DFT results

PBEsol predicts that rhombohedral F₆GeSr (space group R3̄m) (remark: without LO-TO splitting) has a maximum zone-center phonon frequency (no LO-TO splitting) of 633 cm⁻¹.

MACE-MPA-0 (machine-learned potential) gives monoclinic Ca₃Ga₃Ni₂ (space group C2/m) (remark: without LO-TO splitting) a maximum zone-center phonon frequency (no LO-TO splitting) of 254 cm⁻¹.

PET-OMAD-S (machine-learned potential) predicts that rhombohedral La₂Y₃ (space group R3̄m) (remark: without LO-TO splitting) has a maximum zone-center phonon frequency (no LO-TO splitting) of 113 cm⁻¹.

PET-MAD-S 1.6+D3(BJ) (machine-learned potential) predicts that orthorhombic CsHg₂InSe₄ (space group I222) (remark: without LO-TO splitting) has a maximum zone-center phonon frequency (no LO-TO splitting) of 243 cm⁻¹.

PBEsol gives rhombohedral Al₄CoRhRu₂ (space group R3m) (remark: without LO-TO splitting) a maximum zone-center phonon frequency (no LO-TO splitting) of 367 cm⁻¹.

PBEsol predicts that tetragonal Al₃AsSb₂ (space group I4̄m2) (remark: without LO-TO splitting) has a maximum zone-center phonon frequency (no LO-TO splitting) of 349 cm⁻¹.

PET-OMat-S (machine-learned potential) gives hexagonal In₃Ir₂Mg₃Pd (space group P6̄2m) (remark: without LO-TO splitting) a maximum zone-center phonon frequency (no LO-TO splitting) of 256 cm⁻¹.

EAM (force field) gives AgCu3 (space group R-3m) (remark: without LO-TO splitting) a maximum zone-center phonon frequency (no LO-TO splitting) of 259 cm⁻¹.

PET-OMAD-S+D3(BJ) (machine-learned potential) gives rhombohedral BiScTe₃ (space group R3m) (remark: without LO-TO splitting) a maximum zone-center phonon frequency (no LO-TO splitting) of 247 cm⁻¹.

PBEsol gives tetragonal BaPtZn₃ (space group I4mm) (remark: without LO-TO splitting) a maximum zone-center phonon frequency (no LO-TO splitting) of 172 cm⁻¹.

PET-MAD-S 1.6 (machine-learned potential) predicts that Tl2HfBr2I4 (space group C2/m) (remark: without LO-TO splitting) has a maximum zone-center phonon frequency (no LO-TO splitting) of 198 cm⁻¹.

PBEsol gives orthorhombic O₄PdRu (space group Cmmm) (remark: without LO-TO splitting) a maximum zone-center phonon frequency (no LO-TO splitting) of 709 cm⁻¹.